Calculated properties

monoclinic hafnium oxide in #14, Zr_Hf-Y_Hf complex, charge 0, spin 1/2, about C1 symmetry, nucleus: Hf with 7 O at 2.05 to 2.18 Å, 2.16 Å from the atom with the most spin by PBEsol on HSE06 geometries (remark: the isotropic part lacks core polarization) -> isotropic hyperfine coupling constant of ¹⁷⁷Hf -11.9 MHz, ¹⁷⁷Hf anisotropic hyperfine parameter b (A∥ = a + 2b) -0.29 MHz